HSE06 gives substitutional Zr (Zr(C)) in C [#227] (charge -1, spin 1/2, about D2d symmetry, nucleus: C with 4 C at 1.53 to 1.55 Å, 4.38 Å from the atom with the most spin, mean of 8 alike) a smallest-magnitude principal value of the ¹³C hyperfine tensor of 7.54 MHz, a middle principal component of the carbon-13 HFC tensor (ordered by magnitude) of 7.69 MHz, a principal ¹³C hyperfine coupling constant of largest magnitude of 8.36 MHz and a core spin-polarisation contribution to the ¹³C Fermi contact term of 0.14 MHz. r2SCAN ΔSCF on HSE06 geometries gives an N atom (bonded to 1 N at 1.43 Å and 2 Si at 1.72 to 1.74 Å; 3.5 Å from the defect's centre; 3.0 Å into the amorphous Si3N4 from the interface) at interstitial O (charge 0; 0.5 Å into the amorphous Si3N4 from the interface) in a stack of SiO2-covered Si3N4 (remark: atoms' shifts narrowly missed their lab check; one small model of the interface) a N 1s BE shift vs. the same atom without the defect of 1.12 eV. HSE06 + transition-state theory with a kT/h prefactor gives a Ge dangling bond (backed by two Si and one Ge) near the interface of SiO2 on relaxed Si0.75Ge0.25(001) (1.4 Å into the Si0.75Ge0.25 from interface 1, total charge 0, reaction: Ge• + H2O → Ge-OH + H) (remark: one path at one site in one model; the bonds that change differ from those named; the released atom ends up bonded, not free; more than one step, with one saddle converged; not checked against measurements) a log10 of the zero-point-energy-corrected forward reaction frequency in Hz (s⁻¹) at 125 °C of -6.4 and a log10 of the zero-point-energy-corrected forward reaction frequency in Hz (s⁻¹) at 400 °C of 1.7. HSE06 on r2SCAN+rVV10 geometries predicts that the GaSe(1L)/Al2Se3(1L) stack (polar Al2Se3, α-In2Se3 prototype) (1×1 on 1×1 cells, the polar layer strained to fit, the polar layer's dipole towards GaSe, which lies on its fourfold side) (remark: not checked against measurements) has a conduction band offset ΔEc (GaSe minus polar layer) of -0.579 eV and a conduction band edge Ec of GaSe with respect to the vacuum level beneath the polar layer of -5.263 eV. rev-vdW-DF2 gives the decomposition of the HI adsorbate to H and I adatoms on silicon-terminated Mo5Si3(110) (remark: this method missed its lab check) an activation barrier relative to the adsorbed reactant of 0.07 eV and an energy of the activated complex relative to the reactant in the gas phase of -0.44 eV. r2SCAN on HSE06 geometries gives a Mn dopant on a Ga site (Mn(Ga)) in zinc-blende GaAs [#216] (charge 0, spin 2, about C3v symmetry, nucleus: Mn with 4 As at 2.50 to 2.52 Å, part of the defect and with the most spin) (remark: transition-metal guests' couplings missed their lab check; the orbital term is left out, and may be large) an isotropic ⁵⁵Mn HFC a_iso of -18.3 MHz and a ⁵⁵Mn anisotropic hyperfine coupling b (A∥ = a + 2b) of -5.21 MHz. rev-vdW-DF2//r2SCAN+rVV10 predicts that the reaction Si* + 2 AlCl3(g) → [2 Al in Si's place, with 2 Cl adsorbed]* + SiCl4(g) at a top Si atom (originally bonded to 4 O) on amorphous SiO2 presenting 1.4 free OH per nm² (1.45 nm² cell) (remark: not checked against measurements; a state may be metastable; another Si also takes a fifth neighbour, which the equation doesn't show; one patch of a glass that a learned potential made; the site is in a strained three-membered ring; the surface is metastable, as it has a lower form) has a ΔE_conv of -2.24 eV. HSE06 on r2SCAN geometries predicts that a Zn atom (bonded to 4 O at 1.92 to 2.05 Å) (the lower in coupling of 2 such) in non-crystalline In–Ga–Zn oxide with [In]:[Ga]:[Zn] = 1:3:6 (defect-free, quenched sample 7) (remark: such values missed their lab check; a learned potential made the glass; the sign means little, as η is near 1) has a ⁶⁷Zn quadrupolar coupling constant C_Q of 21.6 MHz.